Computed values

r2SCAN gives ordered W$_{0.5}$Mo$_{0.5}$N in No. 156 (-2.4% biaxial strain in the (0001) plane, other dimensions held) a density of states within about 0.2 eV of the Fermi level of 0.307 states/eV per atom, an energy relative to the unstrained cell of 35.37 meV/atom and a mean in-plane stress, positive in tension of -24.46 GPa.